Simulation summary

Task: estimate the B3LYP result for Al₅P₂Sb₃ (space group Imm2, orthorhombic).
Answer: theoretical largest energy gap near the Fermi level 1.665 eV and theoretical HOMO-LUMO gap 1.665 eV

Task: estimate the r2SCAN meta-GGA result for a neutral missing Sr atom in Cl₂O₂Pb₂Sr (space group C2/m, monoclinic) (periodic cell with 28 atoms).
Answer: theoretical largest energy gap near the Fermi level 2.772 eV and theoretical HOMO-LUMO gap 0.167 eV

Task: estimate the HSE06 hybrid DFT result for AuTlS2 (space group P4/mbm).
Answer: theoretical largest energy gap near the Fermi level 0.603 eV and theoretical HOMO-LUMO gap 0.603 eV

Q: What does HSE06 hybrid DFT give for a Fe atom occupying a Ga lattice site (next to 3 As and 1 P) in Al₂As₃Ga₃P₂ (space group C2, monoclinic) (1 of 9 replaced)?
A: The theoretical largest energy gap near the Fermi level is 1.240 eV, the theoretical HOMO-LUMO gap is 1.240 eV, the net spin magnetisation per cell is 5 Bohr magnetons and the maximum local spin moment is 3.792 Bohr magnetons.

Task: estimate the HSE06 hybrid DFT result for Ge substituting for Sn in Cu2ZnSnS4 (space group P-42c) (1 in 4).
Answer: theoretical largest energy gap near the Fermi level 1.518 eV and theoretical HOMO-LUMO gap 1.518 eV

Q: What does LC-ωPBE give for zinc blende MgSe?
A: The theoretical largest energy gap near the Fermi level is 8.621 eV and the theoretical HOMO-LUMO gap is 8.621 eV.
Experimentally, it has a band gap of 4.0 eV (zincblende).

Task: estimate the HSE06 hybrid DFT result for a Ni atom occupying a N lattice site in pyrite-type N₂Si (1 of 32 replaced) (remark: doubtful).
Answer: theoretical largest energy gap near the Fermi level 2.367 eV

Task: estimate the HSE06 hybrid DFT result for an Au atom occupying a Cd lattice site (site 4 of 4) in Cd₄S₄TeZn (space group R3m, rhombohedral) (1 of 16 replaced).
Answer: theoretical largest energy gap near the Fermi level 0.942 eV and theoretical HOMO-LUMO gap 0.000 eV

Task: estimate the SCAN result for BrCs₂I₅Th (space group I4mm, tetragonal).
Answer: theoretical largest energy gap near the Fermi level 3.552 eV and theoretical HOMO-LUMO gap 3.552 eV

Q: What does HSE06 hybrid DFT give for La₂Lu₃O₉Y (space group P3m1, trigonal)?
A: The theoretical largest energy gap near the Fermi level is 5.498 eV and the theoretical HOMO-LUMO gap is 5.498 eV.

Task: estimate the HSE06 hybrid DFT result for Cd₅HgS₃Se₃ (space group Cm, monoclinic).
Answer: theoretical largest energy gap near the Fermi level 1.421 eV and theoretical HOMO-LUMO gap 1.421 eV

Q: What does GW (G0W0@r²SCAN) give for Cd₂HgSeTe₂ (space group Cm, monoclinic)?
A: The theoretical largest energy gap near the Fermi level is 0.634 eV and the theoretical HOMO-LUMO gap is 0.634 eV.